DFT results

r2SCAN+rVV10 gives F-43m SiC (110) with a P2/c InTaO4 (110) overlayer an ideal work of separation (W_sep) of 2.44 J m-2, a shortest film–substrate distance of 1.68 Å and an interface dipole potential step ΔV of -0.792 eV.